Simulation summary

compound & symmetry & functional & remark & mixing energy relative to Bi2Pd and Bi2Rh in the I4/mmm structure [meV per atom] \\
\hline
monoclinic Bi4 Pd1 Rh1 & P2/m, No. 10 & PBEsol & doubtful: the cell and its end members may not have kept one structure & -16.97 \\